| Crystal | Space group | Case | Functional | Remark | Result | experimental value |
|---|---|---|---|---|---|---|
| Tl2O | R-3m | -0.75% uniaxial strain along [11-20] | r2SCAN+D3(BJ) | - | cell parameter along the c axis 38.44 angstrom; ρ 10.30 g/cc; average nearest-neighbour interatomic distance 2.527 angstrom; shortest center-to-vertex distance in the Tl coordination polyhedron 2.526 angstrom; maximum first-shell Tl–neighbour separation r_max 2.541 angstrom; avg. transverse strain εT 0.240 % | unstrained Tl2O (anti-CdI2 polytype, rhombohedral, R-3m): a = 3.516, c = 37.84 Å; unstrained Tl2O (rhombohedral, R-3m): density 10.36 g/cm³ |
| rhombohedral Al2 Ba1 Hf1 O6 | R32, No. 155 | - | HSE06 | - | calculated minimum direct energy gap 4.838 eV; directionally averaged hole effective mass (harmonic mean) 1.000 m_e | - |
| trigonal Al2 As1 Ga2 Sb3 | P3m1, No. 156 | - | PBEsol | - | volume per atom 27.3 Å3/atom | - |
| monoclinic C₃H₉ClSi | P2₁/m, No. 11 | (100)-plane biaxial strain: +1% | rVV10 | - | strain energy 0.126 meV atom⁻¹; mean in-plane stress σ∥ (positive = tensile) 0.183 GPa | - |
| rhombohedral In1 Mg4 Pd1 Pt2 | R3̄m, No. 166 | - | HISS | - | N(E) within ~0.2 eV of EF 0.271 states/eV per atom | - |
| Rb2KCu3P2 | R-3m | - | vdW-DF3-opt2 | - | volume per atom 24.4 Å3/atom | - |
| monoclinic Ca2 Cu1 F8 | C2/m, No. 12 | - | r2SCAN | doubtful: the gap is so narrow that the bands may be crossed or inverted | calculated band gap Eg 0.06 eV | - |
| monoclinic Nb6 V1 | C2/m, No. 12 | - | r2SCAN | - | ρ 8.312 g/cc; average nearest-neighbour interatomic distance 2.785 angstrom; lattice constant a 10.29 angstrom; unit-cell edge length b 3.263 angstrom; cell parameter along the c axis 7.326 angstrom; ∠(a, c) of the conventional cell 98.75 degrees | - |
| orthorhombic C1 Co1 Cr1 Fe1 Y1 | Pmmm, No. 47 | (001)-plane biaxial strain: -1.5% | PBEsol | - | volume per atom 11.7 Å3/atom | - |
| orthorhombic B1 N1 Zr2 | Cmcm, No. 63 | - | MS1 | - | volume per atom 12.9 Å3/atom | - |
| rhombohedral Bi2 Ge1 Te4 | R3̄m, No. 166 | (101̄0)-plane biaxial strain: +1% | HSE06 | - | calculated band gap Eg 1.09 eV | unstrained Bi2 Ge1 Te4 (R-3m): band gap 0.23 eV |
| hexagonal ordered Mg₀.₅Cd₀.₅Se | P6̄m2, No. 187 | - | GLLB-SC | - | calculated band gap Eg 0.91 eV | - |
| tetragonal Fe2 N1 Ni1 Pt1 | P4/mmm, No. 123 | at 10 GPa | r2SCAN | - | volume per atom 10.8 Å3/atom | - |
| MgCuSTe | P4/mmm | at 1.5 GPa | MS-B86bl | - | N(E) within ~0.2 eV of EF 0.410 states/eV per atom; Fermi-surface average of vF 5.086 10⁵ m/s | - |
| ScAl2BN4 | R3m | - | PBEsol | - | directionally averaged hole effective mass (harmonic mean) 0.744 m_e | - |
| trigonal Cr1 Mn1 O6 Sn1 | P312, No. 149 | - | SCAN+rVV10 | doubtful: it includes the strain energy of another functional's geometry | formation energy from the elements -2.07 eV/atom | - |
| tetragonal Al2 Ca1 Te4 | P4̄2m, No. 111 | - | SCAN0 | - | calculated band gap Eg 2.80 eV | - |
| tetragonal ordered Sr₂.₅Ca₀.₅Mg₂ | P4/mmm, No. 123 | - | r2SCAN | - | formation energy from the elements -0.03 eV/atom | - |
| orthorhombic Cu2 Gd1 | Imma, No. 74 | (001)-plane biaxial strain: -1.5% | r2SCAN | - | magnetic moment per atom 2.49 Bohr magnetons per atom | - |
| YSc2Pd3 | P4/mmm | +1.6% biaxial strain in the (001) plane | TASK | - | N(E) within ~0.2 eV of EF 0.549 states/eV per atom | - |
| rhombohedral As1 S1 Sc2 | R3̄m, No. 166 | - | HSE06 | - | volume per atom 19.0 Å3/atom | - |
| orthorhombic As4 Te1 Y5 | Immm, No. 71 | - | vdW-DF | - | N(E) within ~0.2 eV of EF 0.194 states/eV per atom | - |
| Hg3BiI3 | Pm | - | r2SCAN | - | volume per atom 40.9 Å3/atom | - |
| monoclinic B1 Ba1 La1 S4 | C2/m, No. 12 | - | HSE06 | - | volume per atom 24.5 Å3/atom | - |
| trigonal Cd1 Pb5 Se3 Te3 | P3m1, No. 156 | - | HLE17 | - | calculated minimum direct energy gap 1.222 eV | - |
| orthorhombic Pb₂SiS₄ (lead thiosilicate) | Ama2, No. 40 | - | SevenNet-0 (machine-learned potential) | without LO-TO splitting | highest optical phonon frequency at Γ 484 cm^-1 | - |
| monoclinic Ag1 P2 S6 V1 | P2/c, No. 13 | - | MACE-MPA-0 (machine-learned potential) | doubtful: it includes the strain energy of another functional's geometry | formation energy from the elements -0.36 eV/atom | - |
| trigonal In2 Sn7 | P3̄1m, No. 162 | (0001)-plane biaxial strain: +1% | HSE06 | - | calculated band gap Eg 0.00 eV | - |
| rhombohedral BaNiF₆ (barium hexafluoronickelate(IV)) | R3̄m, No. 166 | (0001)-plane biaxial strain: +1.5% | HSE06 | - | volume per atom 14.0 Å3/atom | - |
| L10 NiFe | - | - | HSE06 | - | N(E) within ~0.2 eV of EF 0.483 states/eV per atom; spin polarisation near the Fermi level -53.18 %; maximum atom-resolved spin moment 3.209 μB | Fe0.5Ni0.5 (alloy, Fm-3m): ordered moment 2.54 μB (single crystal, for Fe, 300 K, disordered, neutron scattering) |
| cubic Mn1 Nb1 O6 Sr2 | Fm3̄m, No. 225 | relaxed from Fm-3m | r2SCAN | - | calculated band gap Eg 0.00 eV | - |
| tetragonal Fe7 Pd5 Pt2 | P4/mmm, No. 123 | - | PET-OMat-S (machine-learned potential) | - | formation energy from the elements -0.11 eV/atom | - |